First-principles data

Ti4V3 in P21/m, monoclinic by DFT (r2SCAN) → volume 16.2 Å³ per atom
Mg2O4Zr in C2/m, monoclinic by DFT (r2SCAN) → volume 12.9 Å³ per atom
Pt3Sr2 in R-3m, rhombohedral by DFT (r2SCAN) → volume 23.3 Å³ per atom
Mg2PtSn in P63/mmc, hexagonal by DFT (r2SCAN) → volume 19.5 Å³ per atom